{"compound": "ordered MoS0.25Te1.75", "space_group": "P1", "system": "neutral vacant molybdenum site (VMo) (site 4 of 4), 24 atoms per supercell, pure elements as reference", "method": "r²SCAN+rVV10", "formation energy E_f [eV]": 3.24}
{"compound": "Sc2PdAg", "space_group": "Fm-3m", "system": "neutral scandium-on-palladium antisite defect (ScPd), 32 atoms per supercell, pure elements as reference", "method": "optB88-vdW", "remark": "doubtful: it includes the strain energy of another functional's geometry", "formation energy E_f [eV]": 2.44}
{"compound": "SrMg5Bi4", "space_group": "P-3m1", "system": "neutral magnesium-on-strontium antisite defect (MgSr), 40 atoms per supercell, pure elements as reference", "method": "LDA", "remark": "doubtful: it includes the strain energy of another functional's geometry", "formation energy E_f [eV]": 2.35}
{"compound": "Mg3Cd3S5Te", "space_group": "Cm", "system": "neutral Mg-on-Cd antisite (site 3 of 3), 36-atom cell, from the pure elements", "method": "r²SCAN+rVV10", "formation energy E_f [eV]": -1.67}